Calculations on an O atom (bonded to 1 Ga and 2 Zn; 3.32 Å from the defect) at an O vacancy holding two H (charge 0; as two H on metals; the missing O was bonded to 2 In and 1 Ga; nearest metals Ga at 2.0 Å, In at 2.0 Å, In at 2.2 Å, Ga at 3.2 Å and Ga at 3.4 Å) in amorphous InGaZnO_x (In/Ga/Zn molar ratio 3/2/1) with r2SCAN meta-GGA (remark: not checked against measurements; a learned potential made the glass; with the core hole its sign may differ) yield an O 1s XPS binding energy shift (initial-state approximation) referenced to the mean of all O sites in the defect-free film of -0.28 eV and an initial-state O 1s core-level shift (CLS) from the same atom's binding energy in the pristine structure of -0.08 eV.
Calculations on a surface Hf atom (bonded to 6 O and H; 1.2 Å below the adsorbate-free surface's top heavy atom) beside intact adsorbed Si2H6 on pristine (001) facet of m-HfO2 (surface coverage 0.95 nm⁻²) with r2SCAN+rVV10 (remark: the surface is metastable, as it has a lower form; at best metastable, as a reacted form is lower; a bond of the surface opens) yield a minimum bond distance r_min(Hf–O) of 1.99 Å, a largest bonded Hf–O distance of 2.28 Å and a d(Hf–H) of 2.19 Å.
Calculations on an In atom (bonded to 6 O; 3.76 Å from the defect) at an O vacancy holding one H (charge +1; as H on metal; the missing O was bonded to 3 Ga; nearest metals Ga at 1.9 Å, Ga at 2.1 Å, Ga at 2.4 Å, Ga at 3.4 Å and Ga at 3.6 Å) in indium gallium oxide (amorphous, 1 In per 5 Ga) with HSE06 on r2SCAN geometries (remark: such values missed their lab check, which had only other elements; a learned potential made the glass; includes a lasting rearrangement of the glass) yield a ¹¹⁵In quadrupole coupling C_Q (eQV_zz/h) of -140 MHz.
With r2SCAN meta-GGA, we obtain for substitutional Co on the Ge site at a perfect screw dislocation in germanium (Ge) in Fd-3m, #227 (Burgers vector 1/2⟨110⟩, line along ⟨110⟩, core structure: glide set, reconstructed with a double period, one defect per 16.1 Å of line) (remark: this method missed its lab check in Si; the clean dislocation would itself be charged) a binding energy to the dislocation, positive if they attract, Fermi level 48% of the way up the gap, charge -1 at the core and -2 in the bulk of 0.77 eV.
Calculations on the O-Zr pair (ON–ZrAl) in aluminum nitride (AlN) (most stable geometry for each charge state) with HSE06 hybrid DFT (remark: not checked against measurements) yield an Ω_rel for q = -1 with E_F at the valence-band maximum of 13.4 Å³, a trace of the relaxation volume tensor for q = -1, E_F at the CBM of 6.4 Å³, a formation energy shift per percent of tensile biaxial (001) strain, q = -1, at E_F = E_V of -363 meV/%, a dE_f/dε for uniaxial stress ∥ [100] (ε > 0 in tension, q = -1, E_F = E_VBM, min. over orientations) of -134 meV/% and a maximum strain derivative of the defect formation energy over orientations, uniaxial tension along [100], charge state -1, Fermi level at the VBM of -127 meV/%.
With HSE06 hybrid DFT, we obtain for Ge on La's site next to N on O's site in hexagonal La2O3 in P-3m1 (charge +1, spin 1/2, on the O site with 4 La at a mean 2.39 Å, about C1 symmetry, nucleus: La with 6 O at 2.36 to 2.69 Å and 1 N at 2.73 Å, 2.73 Å from the atom with the most spin) (remark: this charge is never the stable one; the isotropic part lacks core polarization) an isotropic part of the ¹³⁹La hyperfine tensor of 40.2 MHz and a lanthanum-139 axial hyperfine parameter b (with A∥ = a + 2b) of 15.4 MHz.
With LAK on r2SCAN geometries, we obtain for an O atom (bonded to 3 In and 1 Zn; 2.68 Å from the defect) at interstitial H (charge -1; as a hydroxyl; nearest metals Zn at 2.4 Å, In at 2.6 Å, In at 2.7 Å, Ga at 2.9 Å and Zn at 2.9 Å) in amorphous In-Ga-Zn oxide (In:Ga:Zn = 1:1:2) (remark: such values missed their lab check; a learned potential made the glass; it may ionize in a larger cell; metals trap two of the electrons, and in HSE06 such forms are almost never as stable as charge +1; includes a lasting rearrangement of the glass; the sign means little, as η is near 1) an oxygen-17 quadrupolar coupling C_Q of 1.39 MHz.
Calculations on Al on Hf's site next to Si on Hf's site in HfZrO4 in Pc (polar orthorhombic phase, Hf and Zr in alternate (001) planes, charge 0, spin 1/2, about C1 symmetry) with DD-PBE0 on HSE06 geometries (remark: a lower, rearranged state exists) yield a total net spin on aluminum atoms of -0.01 electrons, a total net spin on hafnium atoms of 0.00 electrons, a total net spin on oxygen atoms of 1.02 electrons, a total net spin on silicon atoms of 0.00 electrons and a total net spin on zirconium atoms of -0.01 electrons.
Calculations on Ge on Al's site in InAl3P4 in P-43m (an ordered alloy) with DD-RSH-CAM (remark: a lower state may be missing; this method missed its lab check on levels) yield a zero-phonon transition energy for hole capture by the q = 0 defect of 2.21 eV, a lattice reorganization energy λ (h⁺ capture, initial q = 0) of 0.22 eV, a mean energy of the phonons coupled to hole capture by a centre of charge 0 of 41 meV, a lower bound to the Huang-Rhys S factor for hole capture at a centre in charge state 0 of 5.4, a classical barrier for nonradiative hole capture in charge state 0 of 4.53 eV and a peak emission energy E_em for hole capture at charge 0 (if radiative) of 1.99 eV.
Calculations on B substituting for Si, plus added H, near the interface of the HfO2/SiO2 stack on Si0.75Ge0.25(001) strained to Si (7.3 Å into Si0.75Ge0.25 from interface 1 (top (001) face of Si0.75Ge0.25, in contact with SiO2)) with HISS (remark: one site in one model; not checked against measurements) yield a passivation energy referenced to molecular H2 (negative = exothermic, E_F at mid-gap of Si0.75Ge0.25) of 0.52 eV.
With DFT-LDA, we obtain for layered hexagonal (held flat) GaN with Zn on 16.7% of the cation sites and Hf on 16.7% of the cation sites (clamped to the wurtzite phase's (0001) plane at 0% biaxial strain, one quasi-random Ga32Zn8Hf8N48 cell) (remark: not checked against measurements) a relative energy with respect to the wurtzite film of 370.9 meV per formula unit.
With DLPNO-CCSD(T)/CBS//B3LYP-D4 plus ωB97M-V/SMD solvation, we obtain for the SiH(SiH3)(OH)-H + H2O2 reaction (aqueous Si-H oxidation, cluster model of Si) (stepwise oxidative pathway, 1 M etchant, 3 added explicit waters) (remark: this method missed its lab check) a ΔG‡ at 25 °C (maximum rise in G from the reactants or any prior minimum) of 123.9 kJ/mol and a decadic logarithm of the Eyring–Polanyi rate per bond in s⁻¹ at 25 °C with etchant at 1 mol dm⁻³ of -8.9.
Calculations on the post-reaction complex of the gas-phase protolysis ScHBr2 + H2 → ScH2Br + HBr (multiplicity: singlet) with ωB97X-D3(BJ) yield a d(Sc–Br) for the bond broken by the reaction of 2.78 Å, a Mayer bond order of the Sc–Br bond broken in the reaction of 0.35, an interatomic distance for the H–H bond that undergoes cleavage of 4.01 Å, a Mayer bond order of the H-H bond cleaved in the reaction of 0.00, a Sc–H separation for the bond created by the reaction of 1.80 Å and a Sc-H Mayer bond order (bond formed by the reaction) of 0.96.
Calculations on the aqueous equilibrium [Sc(C2H5NO2)(OH)(H2O)4]²⁺ + C2H4NO2⁻ ⇌ [Sc(C2H4NO2)2(H2O)3]⁺ + 2 H2O (ligand, in any protonation state: glycinate) with ωB97M-V/SMD//B3LYP-D4 with 12 explicit outer waters (remark: this method missed its lab check; the method's mean absolute error on like measurements is 2.5 log units) yield a common logarithm of the equilibrium binding constant at 25 °C of 6.0 and a Δ_rG° at 25 °C of -34.1 kJ/mol.
With r2SCAN+rVV10, we obtain for Pb-substituted perovskite BaTiO3 (6 Pb on Ba sites per 8 formula units) (unstressed P4mm structure, one quasi-random configuration, a ≤ b ≤ c in pseudocubic notation) (remark: not checked against measurements; the cell is polar, so this may be a frozen ferroelectric's response; includes local shifts around the defects) an ionic polarisation using formal charges of 49.2 μC/cm².
Calculations on CCCH(O)O* → HCOO* + C2* on Ir(100) with rev-vdW-DF2 yield a TS bond distance of the cleaving C–C bond of 1.90 Å, an imaginary frequency of the transition state (magnitude, rigid slab) of 365 cm-1, a transition-state net Bader charge of the adsorbate of -1.24 e and a ΔZPE‡ (forward) of -0.07 eV.
With harmonic transition-state theory on rev-vdW-DF2, we obtain for the elementary step N2O* ⟶ NO* + N* on a Rh(111) surface precovered with hexafluoroacetylacetonate at 1.3 nm⁻² (1.57 nm² cell, hfac: hexafluoroacetylacetonate) (remark: this method missed its lab check on clean surfaces' barriers) a log₁₀ of the forward rate constant k_f (s⁻¹) at 200 °C of 10.8, a log₁₀ of the forward rate constant k_f (s⁻¹) at 300 °C of 11.1, a log₁₀ of the forward rate constant k_f (s⁻¹) at 400 °C of 11.3, a log10 k_b (s⁻¹ per site, unit coverages) at 300 °C of -5.6 and a log10 of the reactive sticking coefficient at 300 °C, neglecting site blocking by the layer of -1.0.
With HSE06 ΔSCF on r2SCAN+rVV10 geometries, we obtain for a Si atom (in Cl2HSi; bonded to H and 2 Cl, and to N of the surface) of reacted SiHCl3 (split into Cl2HSi (on Ga and N) and Cl (on Ga)) on clean GaN(10-10) surface (surface coverage 1.01 nm⁻²) (remark: its lab check passed, but had no case like this; other products may be lower) an E_B(Si 2p3/2) (adsorbate-free surface E_vac = 0, calibrated to one experimental line) of 107.56 eV.
With detailed balance with unit sticking on r2SCAN+rVV10//rev-vdW-DF2, we obtain for a Mo(PF3)6 surface species on tetragonal MoSi2(110) with Mo and Si in the outermost layer (remark: the same calculation in rev-vdW-DF2 missed its lab check on binding energies) a lg(k_des/s⁻¹) at T = 200 °C of 10.1, a lg(k_des/s⁻¹) at T = 300 °C of 11.3 and a lg(k_des/s⁻¹) at T = 400 °C of 12.2.
With harmonic transition-state theory on RPBE//rev-vdW-DF2, we obtain for the reaction Ru(cod)(CO)3* → Ru(CO)3* + cod* on Ru(0001) precovered with 7.5 O per nm² (1.59 nm² cell, cod: 1,5-cyclooctadiene) (remark: the barrier may be far too high, as the path may not begin at the reactant's lowest pose; only an estimate, as no saddle converged; may be too fast, as any rise to the separated fragments isn't counted) a log10 of the reactive sticking coefficient at 300 °C, neglecting site blocking by the layer of -11.3.
With r2SCAN+rVV10//rev-vdW-DF2, we obtain for the reaction WBr5* → WBr4* + Br* on Si-terminated tetragonal WSi2(112) precovered with 6.4 Cl per nm² (1.24 nm² cell) (remark: the same calculation in rev-vdW-DF2 missed its lab check on clean surfaces' barriers; the layer has a lower arrangement that the search missed; the surface itself rearranges; the layer rearranges into a higher form than its reference, and a lower one may exist; may include a further rebuilding of the surface; it binds differently on the clean surface) an E_TS(covered) − E_TS(clean), both relative to the gas phase of 3.07 eV.
With optB88-vdW//rev-vdW-DF2, we obtain for atomic I adsorbed on Ru/Si-terminated CsCl-type RuSi(110) precovered with 16.5 Ru per nm² (periodic surface cell of 0.97 square nanometres) (remark: the same calculation in rev-vdW-DF2 missed its lab check on clean surfaces; the program warned about an electronic state) a ΔE_ads (negative for stable adsorption) of -3.63 eV and a shift in adsorption energy vs. the clean surface (positive if weaker) of -0.96 eV.
Calculations on the gas-phase reaction Cu(acac)2 + O → Cu(CH3C(O)CHC(CH2)O)(acac) + OH (acac: acetylacetonate) with ωB97X-D3(BJ) yield an entropy of activation at 298 K and 1 bar, quartet pathway, referenced to the separated reactants of -110.7 J/(mol K) and a zero-point contribution to the activation enthalpy from separated reactants, quartet path of -15.8 kJ/mol.
Calculations on the band of the Hf-O stretch of O bonded to Ga and Hf (mixed with the Ga-O stretch of O bonded to Ga and Hf; one mode per cell) at the reacting site after the step HfCl4 → HfCl3* + Cl* on bare (010)-oriented β-Ga2O3 surface (slab model with a cell area of 1.4 nm²) with DFT (PBEsol) (remark: not checked against measurements; other bonds also changed, which the equation doesn't show; the product may have lower forms; rough, from few k-points) yield an infrared intensity per cell, sum of the two in-plane polarizations of 630 km/mol.
With HSE06 hybrid DFT, we obtain for a near-interface V_Si in the HfO2/SiO2/Si(110) gate stack (6.5 Å into the silicon beneath its SiO2-covered top (110) surface (interface 1), position bonded to 4 Si) (remark: one site in one model; a nearby site is lower; a lower state of another sort isn't counted; this method missed its lab check; includes rebonding) a vertical trap level E_T − E_V(Si) for charge -1 → -2 of 1.35 eV, a lattice relaxation energy following the vertical -1 → -2 transition of 0.40 eV, a vertical trap level E_T − E_V(Si) for charge -2 → -1 of 0.73 eV, a lattice relaxation energy following the vertical -2 → -1 transition of 0.21 eV and a configuration coordinate displacement ΔQ for the -1/-2 transition of 6.3 amu^½ Å.
With r2SCAN+rVV10, we obtain for an isolated slab with 6 metal-atom layers built from bulk P21/c ZrO2 in the (-111) orientation (bare, doped with 1 La for Zr and 1 F for O per 44 Å² cell, dopants in the middle layers) (remark: not checked against measurements) a mean doping-induced bond-vector change in cation layer 1 from the surface, averaged over both faces of 0.03 Å, a mean doping-induced bond-vector change in cation layer 2 from the surface, averaged over both faces of 0.06 Å and a mean doping-induced bond-vector change in cation layer 3 from the surface, averaged over both faces of 0.17 Å.
Calculations on a vacancy of S next to interstitial H in 2H-WS2 in P63/mmc (2H polytype, at the measured lattice, charge -1, C3v symmetry, local vibrational mode: the 2nd highest of 2, 2-fold degenerate) with RPBE (remark: the ground state's spin is unsure) yield a harmonic vibrational wavenumber of 534 cm-1.
With r2SCAN molecular dynamics, we obtain for the recoil ejection of Al from the surface of initially bare Al(110), then modified (added O: 6.7 per nm²) (kick along the outward normal to the Al atom, which has 7 Al-Al and 4 Al-O bonds to the surface and lies 1.75 Å below the highest atom, 0.90 nm² cell at 0 K) (remark: this method missed its lab check on differences between elements' cohesive energies) a min. recoil energy required for ejection of 8.45 eV and a ratio of threshold recoil energy to frozen-atom removal energy of 0.94.
Calculations on the dissociation of adsorbed AlHF2 into adsorbed AlF2 and H on Pt(111) with RPBE//rev-vdW-DF2 (remark: the saddle is mainly another motion than the bond's breaking; the top lies below the separated reactants or products) yield an activation energy (E_a) relative to the adsorbed reactant state of -0.01 eV and a transition-state level on the energy profile, with the gas-phase reactant as zero of -0.26 eV.
Calculations on the gas-phase ligand exchange Ta(CH3)3Cl2 + Zn(C2H5)2 → Ta(C2H5)(CH3)2Cl2 + Zn(C2H5)(CH3) with ωB97X-D3(BJ) yield an internuclear separation of the reacting Ta–C bond in the first reactant of 2.14 Å, a Ta-C Mayer BO (reacting bond, reactant 1) of 1.10, a Hirshfeld atomic charge on tantalum in reactant 1 of 0.68 e, a second reactant's reacting Zn–C bond length of 1.96 Å, a Mayer bond order (MBO) of the reactive Zn–C bond in the second reactant of 0.97 and a Hirshfeld charge on Zn in the second reactant of 0.48 e.
Calculations on a Ga atom (bonded to 4 O; 2.77 Å from the defect) at an O vacancy with one H 2.3 Å away (charge -1; as H on metal; the missing O was bonded to 1 In and 3 Ga; the metals nearest to the vacant site are Ga at 1.6 Å, Ga at 1.7 Å, Ga at 2.3 Å, In at 2.7 Å and Ga at 3.3 Å) in indium gallium oxide (amorphous, 1 In per 2 Ga) with LAK on r2SCAN geometries (remark: such values missed their lab check; a learned potential made the glass; metals trap two of the electrons, and in HSE06 such forms are almost never as stable as charge +1) yield a ⁷¹Ga QCC (C_Q) of -16.5 MHz.
With DFT (PBEsol), we obtain for diffusion of the pair of substitutional P and a vacancy on Si sites along the Σ5 (310)[001] symmetric tilt grain boundary in fluorite CoSi2 (remark: not checked against measurements; a lower path may exist) an activation energy for migration along [1-30] of 2.83 eV.